DFT results

Crystal  Symmetry  Method  Electron effective mass m* [m0]
Mg2Cd4Se3Te3  P3m1  r²SCAN  0.15